{"formula": "amorphous SiO2 surface bearing 4.1 OH groups per nm²", "case": "reaction [C8H18O3P]* + Mo(CO)6 → [C8H18O3P]Mo(CO)5* + CO at a full inhibitor layer of octylphosphonic acid (bound by OctPO3H2 + OH* → PC8H18O3* + H2O; 4.1 per nm²), less one molecule per cell,, lateral cell area 1.45 nm², under 10 Pa of gas", "xc": "transition-state theory on r2SCAN+rVV10", "remark": "not checked against measurements; an unconfirmed saddle; one patch of a glass that a learned potential made; the reference layer relaxed to a lower form; the separated products may be too high; the slab has a lower form; with estimated vibrations", "log10 of the site-normalised net rate (s⁻¹) at 150 °C, parallel reactions not considered": -17.7, "log10 of the site-normalised net rate (s⁻¹) at 250 °C, parallel reactions not considered": -14.4, "log10 of the site-normalised net rate (s⁻¹) at 350 °C, parallel reactions not considered": -12.1}